DFT results

HSE run on zinc-blende gallium monoarsenide, titanium interstitial, charge +2, spin 1, about C3v symmetry, nucleus: As with 4 Ga at 2.49 to 2.56 Å and 1 Ti at 2.80 Å, 2.8 Å from the atom with the most spin, mean of 3 alike (remark: the isotropic part lacks core polarization; in a test radical the isotropic part was over 25% off the all-electron value) finished: ⁷⁵As hyperfine principal component A1 (ordered by increasing magnitude) = -1.64 MHz, arsenic-75 hyperfine tensor eigenvalue with the middle absolute value = -10.2 MHz, ⁷⁵As principal hyperfine coupling constant of largest magnitude = -16.0 MHz